Calculated properties

Crystal	Space group	Functional	Remark	Magnetization M [Bohr magnetons per atom]
cubic LaCu3Ti4O12	Im-3	r²SCAN+U	the magnetic order is undecided	0.10
Zn2V2O7	P21/c	r2SCAN meta-GGA	-	0.00
orthorhombic MnFeOs2	Ama2	r2SCAN meta-GGA	-	0.03
monoclinic Nb3WSe8	Cm	r²SCAN+rVV10	the magnetic order is undecided	0.08
Ni5AlGe	P4/mmm	r2SCAN meta-GGA	the magnetic order is undecided	0.00
Gd6Y6Al16Si3O48	R3	r2SCAN meta-GGA	the magnetic order is undecided	0.00
Cs2Ba4Sc20Hf2Ge6N17	I4/mmm	r2SCAN meta-GGA	the magnetic order is undecided	0.02
tetragonal GaPO4	I-4	HSE06 hybrid DFT	-	0.00
monoclinic Sc2Zr2GeS8	C2/m	r2SCAN meta-GGA	-	0.00
cristobalite-type BPO4	-	r2SCAN meta-GGA	-	0.00
orthorhombic CsHf5Nb3Zn2Bi4	Pmm2	r²SCAN+rVV10	-	0.00
rhombohedral KNi4As2	R-3m	r2SCAN meta-GGA	-	0.00
orthorhombic Cs3Pd4Sn2	Fmmm	r²SCAN+rVV10	the magnetic order is undecided	0.07
CsRb3MgF6	R-3c	r2SCAN meta-GGA	-	0.00
hexagonal Ca2ZrO3	P6_3/mmc	r2SCAN meta-GGA	-	0.00
rhombohedral SrLaAlTiO6	R3	r2SCAN meta-GGA	-	0.00